DFT results

Ge, complex formed by a substitutional Si dopant and H in an interstitial position, at the measured lattice, charge 0, spin 1/2, about C3v symmetry, nucleus: Ge with 4 Ge at 2.43 to 2.45 Å, 6.65 Å from the atom with the most spin, mean of 3 alike by r2SCAN on HSE06 geometries (remark: this charge is never the stable one; probably depends on the cell's size; the isotropic part lacks core polarization) → a_iso(⁷³Ge) -12.2 MHz, anisotropic ⁷³Ge hyperfine coupling constant b (A∥ = a + 2b) 0.26 MHz